When monoclinic K2(H3PO4)(SeO4) (space group Pc) is calculated with HSE06, the energy of formation is -1.55 eV per atom.
We ran r2SCAN on cubic MnFeCo2 (space group Fm-3m) and found that its energy of formation is -0.20 eV per atom.
We ran r2SCAN on monoclinic Fe2CoGa4 (space group C2/m) and found that its energy of formation is -0.03 eV per atom.
We ran r²SCAN+rVV10 on monoclinic Sr2AuP (space group P21/m) and found that its energy of formation is -1.06 eV per atom.
We ran PBE0 on NaSr7Mg16O24 (space group Cm) and found that its energy of formation is -2.64 eV per atom.
When monoclinic Cu2ZnSnTe2Se2 (space group C2) is calculated with HSE06, the energy of formation is -0.43 eV per atom.
We ran r²SCAN+rVV10 on hexagonal K5AuAs2 (space group P63/mmc) and found that its energy of formation is -0.56 eV per atom.
We ran r²SCAN+rVV10 on PrMnO4 (space group P21/c) and found that its energy of formation is -2.65 eV per atom.
When monoclinic Er3CuGa3 (space group C2/m) is calculated with r2SCAN, the energy of formation is -0.67 eV per atom.
We ran HSE06 on rhombohedral Cu3Mg2SbO6 (space group R-3c) and found that its energy of formation is -1.61 eV per atom.
We ran r2SCAN on tetragonal Mn4N3 (space group I4/mmm) and found that its energy of formation is -0.56 eV per atom.
We ran r²SCANh on monoclinic Zn16Ta7SbN24 (space group Pm) and found that its energy of formation is -0.61 eV per atom.